DFT results

Formula; System; Theory; Remark; Harmonic wavenumber [cm-1]; Harmonic wavenumber with D in place of H [cm-1]
α-cristobalite SiO2(101) surface with 4.9 single silanol groups per nm²; band of the O-H stretch of hydrogen-bonded OH bonded to Si (one mode per cell) at the reacting site before the step Y-O-H* + HfCl4 → Y-O-HfCl3* + HCl (earlier: YCp3 binds at O-H and loses Cp as CpH, then H2O replaces the grafted group's Cp with OH, releasing CpH (twice)), cell area 1.6 nm²; r2SCAN+rVV10; "such values missed their lab check in r2SCAN+rVV10; one OH had gained or lost an atom beforehand, which the equation doesn't show; noisy force constants"; 3672; 2675